Simulation summary

Task: estimate the r2SCAN+rVV10 result for Im-3m Na(100) on I4/mmm Y2BiO2(001).
Answer: work of separation W_sep 1.40 J m⁻², d_min (film–substrate) 3.06 Å and work function difference (film minus the substrate) -2.29 eV

Q: What does r2SCAN+rVV10 give for the In(110)/Bi12SiO20(100) interface (remark: this method failed a lab check: work of separation)?
A: The work of separation W_sep is 0.803 J m⁻².

Q: What does r2SCAN+rVV10 give for the Pt2B(10-10)/MgO(100) interface (remark: this method failed a lab check: work of separation)?
A: The work of separation W_sep is 1.14 J m⁻².

Q: What does r2SCAN+rVV10 give for the cubic GaN(110)/Pb2O3(100) interface?
A: The work of separation W_sep is 1.15 J m⁻², the d_min (film–substrate) is 1.94 Å and the interface dipole Δ is 0.882 eV.